Computed values

PBEsol (partly with r2SCAN force constants) + T-matrix and Boltzmann transport run on zinc-blende CSi, point defect I_C, charge +3, no free-carrier scattering (remark: the same calculation in r2SCAN missed its lab check on dopants that give free carriers; the defect's scattering is probably a little low; may not be converged in the phonon mesh; from a small supercell, whose images affect the defect strongly) finished: defect concentration for a 10% reduction in lattice thermal conductivity at 300 K = 1.5e+18 cm⁻³, defect concentration for a 50% reduction in lattice thermal conductivity at 300 K = 3.5e+19 cm⁻³